First-principles data

Formula & Case & Method & Remark & Thermodynamic charge transition level ε(+1/-1) referenced to the In$_{0.5}$Ga$_{0.5}$As valence band maximum [eV] \\
\hline
an As vacancy near the interface of Al2O3 on cation-terminated In0.5Ga0.5As(001) & 1.9 Å into the In0.5Ga0.5As from interface 2, the lower cation-terminated (001) face of In0.5Ga0.5As against Al2O3, at a site bonded to 2 Ga + 2 In & TASK & one site in one model; includes a wider rearrangement of the stack; the same calculation in HSE06 missed its lab check & 0.58 \\